Formula; Space group; Case; Functional; Remark; Result
fourth intermediate in the aqueous cleavage of the Si-N bond of SiF3-NHSi(CH3)3 (a cluster model of SiCN) by H3PO4; -; "3 further explicit waters, etchant at 1 mol/L, associative path; at this point: adduct"; ωB97M-V/SMD//B3LYP-D4; -; "Si-N Wiberg bond order (bond to the leaving group) 0.47; IAO atomic charge at the Si centre 1.92 e; IAO partial charge of the leaving nitrogen atom -0.91 e"
a 3-atom Sn cluster on bare Ge(100), with buckled dimers (p(2×2)); -; lowest form found, unreacted with the surface; rev-vdW-DF2; "the same calculation in r2SCAN+rVV10 missed its lab check; the program warned about an electronic state; the flat form isn't level"; E_b/n relative to isolated gas-phase atoms (positive = bound) 3.41 eV
bixbyite In2O3; Ia-3; Os on In's site, on the In site with 6 O neighbours at a mean 2.18 Å, net spin 3 μB at charge +2 and 2 μB at charge +1; r²SCAN; this method missed its lab check; "double donor level (+/2+) above E_v 1.57 eV; double donor level (+/2+) below E_c 0.10 eV"
H interstitial in 4:1:1 (In:Ga:Zn) amorphous In-Ga-Zn oxide; -; -; r2SCAN + transition-state theory; "a learned potential made the glass; the activation energy is too high, to judge by measurements"; sample-to-sample spread (σ) of the diffusion activation energy E_a, q = +1, over 100–400 °C 0.24 eV